First-principles data

Q: What does MACE-MPA-0 (machine-learned potential) give for ordered MoGe0.5Si1.5 [C2, No. 5]?
A: The average volume per atom is 14 A^3/atom.

Task: estimate the r²SCAN result for AlAgPdPt [P4mm, No. 99].
Answer: DOS within ~0.2 eV of EF 0.250 states/eV per atom, mean carrier speed at the Fermi energy 10.04 10⁵ m/s, directionally averaged bare plasma frequency 6.979 eV, ωp (basal plane) 6.552 eV, c-axis Drude plasma frequency 7.763 eV and orientation-averaged ρλ product 11.37 10⁻¹⁶ Ω m²

Task: estimate the r²SCAN result for ordered Sr0.5Ca1.5Cu [P4mm, No. 99].
Answer: phonon-induced electrical resistivity parallel to the basal plane at room temperature 19.98 micro-ohm cm, 300 K lattice-scattering resistivity along c 17.25 micro-ohm cm, total EPC strength λ 0.302 and mean free path of electrons at room temperature 9.081 nm

Task: estimate the HSE06 result for Al2AsSb [P-4m2] (-1.5% uniaxial strain along [110], other dimensions held).
Answer: calculated band-gap energy 1.3 eV

Q: What does HSE06 give for SnPtRh2 [P4/mmm, No. 123]?
A: The lowest ω_opt(Γ) (< 0 if imaginary) is 120.9 1/cm.

Q: What does rVV10 give for ordered CaGe2As0.5P1.5 [Pm, No. 6]?
A: The DOS within ~0.4 eV of EF is 0.094 states/eV per atom, the G_VRH is 34.41 GPa, the E_VRH is 83.00 GPa, the highest zone-center phonon frequency of the computed cell is 293.0 1/cm, the alloy formation enthalpy from the R-3m parent compounds CaGe2P2 and CaGe2As2 is 3.444 meV/atom and the Poisson's ratio (Voigt–Reuss–Hill average) is 0.206.

Q: What does r2SCAN+rVV10 give for Mo2ReNbSe8 [Pmm2, No. 25] (+3% isotropic strain within the (010) plane)?
A: The lowest ω_opt(Γ) (< 0 if imaginary) is 23.22 1/cm.

Task: estimate the HISS result for VTiCN [R3m] (at 7.5 GPa).
Answer: calculated band-gap energy 0.0 eV

Task: estimate the PBEsol result for ordered W0.625Mo0.375 [Pm, No. 6].
Answer: lowest ω_opt(Γ) (< 0 if imaginary) 99.99 1/cm, total EPC strength λ 0.311 and mean free path of electrons at room temperature 8.688 nm

Task: estimate the LDA result for CuGaCl4 [I-4] (remark: doubtful).
Answer: harmonic mean of the directional hole effective masses 4.712 m₀

Q: What does optB88-vdW give for Bi2Te2O7 [C2/m, No. 12] (-2% uniaxial strain parallel to [100])?
A: The calculated minimum direct band gap is 2.873 eV.

Q: What does WC give for MgS [F-43m, No. 216]?
A: The enthalpy of formation is -1.5 eV atom⁻¹.
In the lab, MgS (Fm-3m) shows a formation enthalpy of -346 kJ/mol (298.15 K).